Computed values

When cubic MnGa₄ (space group Im-3m) (+1% biaxial strain parallel to (110)) is calculated with SevenNet-0 (machine-learned potential) (remark: not the ground state), the strain-induced change in total energy is 1.362 meV per atom and the average of the two in-plane principal stresses (tension taken as positive) is 1.230 GPa.
We ran DFT-PBEsol on cubic ZnNbF₆ (space group Fm-3m) (-1.5% (001) biaxial strain, out-of-plane dimension fixed) and found that its strain-induced change in total energy is 6.419 meV per atom and its average of the two in-plane principal stresses (tension taken as positive) is -3.927 GPa.
When monoclinic Al₃GaSe₆ (space group Cm) (+3% biaxial strain parallel to (001)) is calculated with PET-OMAD-S (machine-learned potential), the strain-induced change in total energy is 8.402 meV per atom and the average of the two in-plane principal stresses (tension taken as positive) is 1.602 GPa.
We ran DFT-r2SCAN on monoclinic NaSbS₂ (space group C2/m) (+3% (001) biaxial strain, out-of-plane dimension fixed) (remark: doubtful) and found that its strain-induced change in total energy is 10.74 meV per atom.
When monoclinic MoPt₂Se₅Te (space group Cm) (uniaxial [010] strain of +1.5%, laterally clamped) is calculated with r²SCAN+rVV10, the strain-induced change in total energy is 1.969 meV per atom and the uniaxial stress (tension positive) is 1.896 GPa.
We ran PET-OMat-S (machine-learned potential) on orthorhombic AlWTiHf₂N₅ (space group Imm2) (-1% uniaxial strain parallel to [010]) and found that its strain-induced change in total energy is 1.595 meV per atom and its uniaxial stress (tension positive) is -5.035 GPa.
When monoclinic Cu₃Pd₃In₂SnSb (space group Pm) (+1.5% (001) biaxial strain, out-of-plane dimension fixed) is calculated with DFT-PBEsol (remark: doubtful), the strain-induced change in total energy is 5.968 meV per atom.
We ran SevenNet-l3i5 (machine-learned potential) on BaSr2Ti3O9 (space group P-3m1) (+1.6% biaxial strain in the (0001) plane) and found that its strain-induced change in total energy is 6.532 meV per atom and its average of the two in-plane principal stresses (tension taken as positive) is 5.143 GPa.
When orthorhombic Fe₂Co₄Si₃Ge (space group Pmm2) (+1% uniaxial strain parallel to [001]) is calculated with PET-OMat-S (machine-learned potential), the strain-induced change in total energy is 0.865 meV per atom and the uniaxial stress (tension positive) is 2.243 GPa.
We ran DFT-r2SCAN on monoclinic Ag₅SbS₄ (space group C2/m) (+1% uniaxial strain parallel to [100]) and found that its strain-induced change in total energy is 0.411 meV per atom and its uniaxial stress (tension positive) is 0.667 GPa.
When tetragonal FePd₅Sb (space group P4/mmm) (-0.75% uniaxial strain parallel to [110]) is calculated with MACE-MPA-0 (machine-learned potential), the strain-induced change in total energy is 0.395 meV per atom and the uniaxial stress (tension positive) is -1.022 GPa.
We ran MACE-MPA-0 (machine-learned potential) on trigonal Si₃C₂Sn (space group P3m1) (-0.75% biaxial strain parallel to (0001)) and found that its strain-induced change in total energy is 0.983 meV per atom and its average of the two in-plane principal stresses (tension taken as positive) is -1.328 GPa.
When hexagonal Ni₇Ge (space group P-6m2) (+2.4% biaxial strain parallel to (0001)) is calculated with DFT-r2SCAN (remark: doubtful), the strain-induced change in total energy is 13.28 meV per atom and the average of the two in-plane principal stresses (tension taken as positive) is 7.970 GPa.
We ran PET-MAD-S 1.6 (machine-learned potential) on CdHgZn2S4 (space group I-42m) (+2% uniaxial strain along [001]) and found that its strain-induced change in total energy is 1.156 meV per atom and its uniaxial stress (tension positive) is 0.843 GPa.
When rhombohedral In₂Ga₃As₂Sb₃ (space group R3m) (-0.8% biaxial strain parallel to (0001)) is calculated with PET-OMAD-S+D3(BJ) (machine-learned potential), the strain-induced change in total energy is 1.166 meV per atom and the average of the two in-plane principal stresses (tension taken as positive) is -0.858 GPa.
We ran WC on hexagonal SrHOF (space group P6₃mc) (shear strain of +1.5% between the [1-100] and [11-20] directions) and found that its strain-induced change in total energy is 0.111 meV per atom and its stress in shear is 0.191 GPa.
We ran SOGGA on rhombohedral Hg₂Zn₂S₃Te (space group R3m) (+1% (11-20) biaxial strain, out-of-plane dimension fixed) and found that its strain-induced change in total energy is 1.817 meV per atom and its average of the two in-plane principal stresses (tension taken as positive) is 1.337 GPa.
When ZrTi2VC4 (space group C2/m) (-3.6% biaxial strain in the (001) plane) is calculated with DFT-r2SCAN, the strain-induced change in total energy is 53.51 meV per atom and the average of the two in-plane principal stresses (tension taken as positive) is -23.50 GPa.
We ran CHGNet 0.3.0 (machine-learned potential) on monoclinic Pt₅Cu₇ (space group Cm) (-1.5% biaxial strain parallel to (001)) and found that its strain-induced change in total energy is 2.354 meV per atom and its average of the two in-plane principal stresses (tension taken as positive) is -1.918 GPa.
When orthorhombic SrIrNi (space group Imma) (+1.6% uniaxial strain parallel to [100]) is calculated with PET-OMat-S (machine-learned potential), the strain-induced change in total energy is 2.452 meV per atom and the uniaxial stress (tension positive) is 2.659 GPa.
We ran DFT-r2SCAN on Sb2Te3 (space group R-3c) (+2% uniaxial strain along [1-100], other dimensions held) and found that its strain-induced change in total energy is 0.547 meV per atom and its uniaxial stress (tension positive) is 0.311 GPa.
When ZnMn2TiO6 (space group R3) (+0.75% biaxial strain in the (0001) plane) is calculated with PET-OMat-S (machine-learned potential), the strain-induced change in total energy is 1.189 meV per atom and the average of the two in-plane principal stresses (tension taken as positive) is 2.357 GPa.
We ran MS1 on beta-PbO₂ (shear strain of +4.5% between the [001] and [110] directions) and found that its strain-induced change in total energy is 3.763 meV per atom and its stress in shear is 1.858 GPa.
When tetragonal Ba₂TcSe₄ (space group I4/mmm) (+2.4% biaxial strain parallel to (100)) is calculated with PET-OMAD-S (machine-learned potential), the strain-induced change in total energy is 9.088 meV per atom and the average of the two in-plane principal stresses (tension taken as positive) is 2.079 GPa.
When tetragonal Mg₅Zr₄ (space group I4/mmm) (-1% biaxial strain parallel to (110)) is calculated with EAM (force field), the strain-induced change in total energy is 1.305 meV per atom and the average of the two in-plane principal stresses (tension taken as positive) is -0.931 GPa.
When PdIn2Br4Cl2 (space group I4/mmm) (-1.5% uniaxial strain along [001], other dimensions held) is calculated with DFT-r2SCAN, the strain-induced change in total energy is 0.661 meV per atom and the uniaxial stress (tension positive) is -0.395 GPa.
When trigonal SnGe₄Si₇ (space group P3m1) (-1.5% biaxial strain parallel to (0001)) is calculated with GFN1-xTB (tight binding), the strain-induced change in total energy is 5.318 meV per atom and the average of the two in-plane principal stresses (tension taken as positive) is -2.410 GPa.
When orthorhombic Ti₃Nb₂Ru₃ (space group Cmmm) (shear strain of +1.5% between the [010] and [100] directions) is calculated with PET-MAD-S 1.6 (machine-learned potential), the strain-induced change in total energy is 0.731 meV per atom and the stress in shear is 0.969 GPa.
When rhombohedral Rb₂KAg₃Sb₂ (space group R-3m) (+2% (10-10) biaxial strain, out-of-plane dimension fixed) is calculated with DFT-r2SCAN, the strain-induced change in total energy is 3.642 meV per atom and the average of the two in-plane principal stresses (tension taken as positive) is 0.852 GPa.
We ran MACE-MPA-0+D3(BJ) (machine-learned potential) on tetragonal Ba₄Hf₃S₁₀ (space group I4/mmm) (shear strain of +1.2% between the [100] and [001] directions) and found that its strain-induced change in total energy is 0.249 meV per atom and its stress in shear is 0.266 GPa.
When scheelite-type BaMoO₄ (space group I4₁/a) (+1.5% uniaxial strain parallel to [100]) is calculated with PET-MAD-S 1.6 (machine-learned potential), the strain-induced change in total energy is 0.573 meV per atom and the uniaxial stress (tension positive) is 0.743 GPa.
When hexagonal ScNiGa (space group P-62m) (-1.5% uniaxial strain parallel to [1-100]) is calculated with PET-OMat-S (machine-learned potential), the strain-induced change in total energy is 1.228 meV per atom and the uniaxial stress (tension positive) is -1.635 GPa.